Computed values

Task: estimate the HSE06 result for thallous chloride (space group Fm-3m).
Answer: computed Eg^dir 3.329 eV
Experiment gives TlCl (Pm-3m) a smallest direct gap of 3.42 eV.

Task: estimate the HSEsol result for Rb2KAs (space group Cmcm).
Answer: computed band gap 0.4 eV

Task: estimate the PET-OMat-S+D3(BJ) (machine-learned potential) result for Ga4Al4TeSe3S4 (space group P3m1).
Answer: ΔEf -0.7 eV per atom

Q: What does r²SCAN give for a Te-on-Sb substitution in Sr2SbBr (space group R-3m) (1-in-7 replacement) (remark: doubtful)?
A: The substitution energy E_sub is -0.8 eV.